First-principles data

When a H interstitial next to a Zn-on-Sn substitution in cassiterite (SnO₂) (charge 0, spin 1/2, about C1 symmetry, nucleus: Sn with 6 O at 2.01 to 2.07 Å, 4.72 Å from the atom with the most spin) is calculated with DD-PBE0 on HSE06 geometries (remark: the isotropic part lacks core polarization), the isotropic ¹¹⁹Sn hyperfine coupling a is 13.1 MHz and the axial ¹¹⁹Sn hyperfine coupling b (A∥ = a + 2b) is 0.32 MHz.